Computed values

With DFT-r2SCAN, we obtain for Cu2CdSiS4 in Pmn21 a theoretical minimum direct band gap of 1.444 eV. When it is measured, the band gap is 2.45 eV (orthorhombic). Calculations on the Co-Cu-Al compound CoCu4Al2 in R-3m, No. 166 with DFT-PBEsol yield a total magnetic moment per atom of 0.09 μB/atom. Calculations on BiGeIn in Cm, No. 8 with DFT-HSE06 yield a ΔHf of 0.18 eV atom⁻¹. Calculations on Mo2N2SiTi in P4mm, No. 99 with DFT-HSE06 (remark: doubtful: it includes the strain energy of another functional's geometry) yield a ΔHf of -0.19 eV atom⁻¹. Calculations on GdAuAl4Ge2 (gadolinium gold aluminum germanide) in R-3m, No. 166 with PBEsol+U yield a total magnetic moment per atom of 0.90 μB/atom. With DFT-HSE06, we obtain for CSi in P3m1, No. 156 (shear strain of +1.5% between the [11-20] and [0001] directions) a theoretical minimum direct band gap of 3.853 eV, a median optical transition energy E_med of 8.884 eV, a strain energy Es of 1.251 meV atom⁻¹ and a tangential stress of 2.603 GPa. Measurements on unstrained CSi (cubic, F-43m) find a smallest direct gap of 6.0 eV (300 K). Calculations on Cs2PdTe2 in Immm with DFT (LDA) (remark: doubtful: it includes the strain energy of another functional's geometry) yield a ΔHf of -0.83 eV atom⁻¹. Calculations on ordered NaSi0.75Ge0.25 in Pmm2, No. 25 with PET-OMAD-S (machine-learned potential) yield a modulus of rigidity (Hill average) of 17.18 GPa, a modulus of elasticity (Hill average) of 42.97 GPa, an isotropic Poisson ratio (VRH) of 0.250, a vL (polycrystal) of 4.855 km/s, an isotropic aggregate VS of 2.802 km/s and an elastic Debye temperature θD of 322.9 K.